Simulation summary

Ag2HgSnTeS3 (Cm, No. 8) | r²SCAN + spin-orbit coupling | r2SCAN+SOC band gap 0.13 eV
SrRhGeN (P4/nmm, No. 129) | r2SCAN meta-GGA | free-carrier plasma energy without interband screening 1.97 eV | lowest of the three principal unscreened plasma energies 1.19 eV | lowest bulk plasmon energy 12.74 eV | interband transition threshold 0.31 eV | solar absorptance α_s (opaque) 58 % | luminous transmittance of a 10 nm thick film 40 %
Y11In6Si4 (I4/mmm) | r2SCAN meta-GGA | formation energy -0.7 eV atom⁻¹
AgV2S4 (P3m1, No. 156) | r²SCAN+rVV10 | formation energy -0.9 eV atom⁻¹
PaNbMoO6 (P-31c) | r²SCAN+U | mean atoms-in-molecules (AIM) basin volume for Pa 16.1 Å3 | mean atoms-in-molecules (AIM) basin volume for Nb 10.1 Å3 | mean atoms-in-molecules (AIM) basin volume for Mo 13.3 Å3 | mean atoms-in-molecules (AIM) basin volume for O 12.8 Å3
Sc6Rh5 (Immm) | r2SCAN meta-GGA | atomic volume 18 Å³ per atom
Rb2Co2NpS4 (C2/m, No. 12) | r2SCAN meta-GGA | saturation magnetization 0.054 T | spin polarization at E_F -100 %
ScMn2Pd5 (I4/mmm) | r2SCAN meta-GGA | size of the Mn NMR quadrupolar coupling C_Q 14.9 MHz | highest zero-field quadrupole resonance frequency of the Mn nuclei 4.47 MHz